Simulation summary

ScHTeS (space group No. 36) was studied in HSE06 with spin-orbit coupling, where its HSE06 spin splitting at the conduction band minimum equals 0.000 meV, its HSE06+SOC band gap equals 0.78 eV, its fraction of the valence-band-edge spin texture along a single axis (HSE06) equals 100 %, its valence-band-edge spin splitting calculated with HSE06 equals 0.000 meV, its α_R (VBM, HSE06) equals 0.06 eV Å and its direct–fundamental bandgap difference ΔE_g in HSE06 with SOC equals 0.69 eV.